Computed values

## ScTiN₂ in R-3m
r²SCAN results
relative spread of the superconducting gap over the Fermi surface (r2SCAN, with any SOC correction): 50 %
clean-limit London penetration depth (r2SCAN, with any spin-orbit correction): 41 nm
ξ_clean (r²SCAN, incl. spin-orbit coupling correction, if any): 339 nm
λep⟨(ħω)²⟩ in r²SCAN, including any correction for spin–orbit coupling: 1088 meV²
logarithmically averaged phonon energy ħω_log: 42.0 meV

## BaMg₂Ga₂N₄ in P4/m
HSE results
volume: 13.3 A^3/atom

## BaIn2Sb4 in Pnma
r²SCAN results
electronic part of the relative permittivity at the r²SCAN level: 20.21

## perovskite GdVO₃
r2SCAN, at 300 K with vibrations results
phonon-corrected volume V at 300 K from the r2SCAN meta-GGA: 11.57 A^3/atom

## Ca₄MnSe₅ in I-4
r2SCAN+rVV10 results
density: 3.11 g/cm^3
signed distance to the hull of all other phases (positive above): 302 meV per atom
cohesive energy: 4.34 eV per atom

## Sr₃LaMnCrO₈ in Amm2
r2SCAN+U results
incompressibility: 147 GPa

## YCu₄Al₂ in I4/mmm
r²SCAN results
volume: 14.7 A^3/atom

## Y3VO6 in Ibca, (111) surface
r²SCAN results
E_surf: 0.97 J m-2